| crystal | symmetry | system | method | distance of the Pt defect from the nearest ideal Co lattice position [Å] |
|---|---|---|---|---|
| CoSi2 | Fm-3m | Pt on Co's site near Co on Si's site | DFT-r2SCAN | 0.01 |